C12H12CoS [C2] | r²SCAN+rVV10 | ΔEf: 0.0 eV atom⁻¹
Pt2AuZn2 [P4/mbm] | r2SCAN | ΔEf: -0.4 eV atom⁻¹
CuCr5S8 [F-43m] | r2SCAN | ΔEf: -1.0 eV atom⁻¹
Cs4(O2)F3 [C2/c] | r²SCAN+rVV10 | ΔEf: -2.2 eV atom⁻¹
KCoUN3 [P21/m] | r2SCAN | ΔEf: -0.8 eV atom⁻¹
Zr6FeSe2 [P-62m] | r2SCAN | ΔEf: -0.7 eV atom⁻¹
Ta9NbSeS3 [P4mm] | r²SCAN+rVV10 | ΔEf: -0.6 eV atom⁻¹
Mn3Sb2 [R-3m] | r2SCAN | ΔEf: -0.1 eV atom⁻¹
Sc2AgZn [Fm-3m] | r2SCAN | ΔEf: -0.3 eV atom⁻¹
CsAlH [R-3m] | r²SCAN+rVV10 | ΔEf: -0.1 eV atom⁻¹
La4IrIn3 [P4/mmm] | r2SCAN | ΔEf: -0.6 eV atom⁻¹
CsGaHfCl6 [P-31c] | r²SCAN+rVV10 | ΔEf: -1.9 eV atom⁻¹
C12H8Br2FeN4 [Pnnm] | r²SCAN+rVV10 | ΔEf: 0.0 eV atom⁻¹
BaMnCl5 [Cc] | r²SCAN+U+rVV10 | ΔEf: -2.0 eV atom⁻¹
Rh5Ga6 [Immm] | r2SCAN | ΔEf: -0.7 eV atom⁻¹
LaCo2As2 [P4/nmm] | r2SCAN | ΔEf: -0.7 eV atom⁻¹